First-principles data

Formula, Case, Functional, Remark, Result
"amorphous multicomponent oxide with In, Ga and Zn cations in a mole ratio of 1:1:4", without defects, LAK on r2SCAN geometries, such values missed their lab check; a learned potential made the glass, mean size of the quadrupole coupling C_Q of ⁶⁷Zn (highest of 6 quenched samples) 22.7 MHz; scatter (1σ) of the mean size of the quadrupole coupling C_Q of ⁶⁷Zn (over 6 quenched samples) 1.6 MHz; mean size of the quadrupole coupling C_Q of ⁷¹Ga (mean over 6 quenched samples) 14.5 MHz; mean size of the quadrupole coupling C_Q of ⁷¹Ga (lowest of 6 quenched samples) 12.0 MHz; mean size of the quadrupole coupling C_Q of ⁷¹Ga (highest of 6 quenched samples) 15.6 MHz; scatter (1σ) of the mean size of the quadrupole coupling C_Q of ⁷¹Ga (over 6 quenched samples) 1.4 MHz
amorphous InGaZnO4 of low density (5.53 g/cm³), "O atom (neighbours Ga at 1.79 Å (which has 4 O), Zn at 2.02 Å (4 O), In at 2.10 Å (6 O)), defect-free, quenched sample 8, 1 eV broadening, energy scale calibrated to ZnO's measured peak", LAK with a full core hole on r2SCAN geometries, such values missed their lab check; a learned potential made the glass, onset of the O K-edge absorption (where the cross-section reaches 0.25 Mb) 532.16 eV; centroid of the O K-edge absorption (over 528 to 548 eV) 538.49 eV; peak energy of the O K-edge absorption (1st of 3 peaks) 534.3 eV; peak energy of the O K-edge absorption (2nd of 3 peaks) 538.9 eV; peak energy of the O K-edge absorption (3rd of 3 peaks) 545.5 eV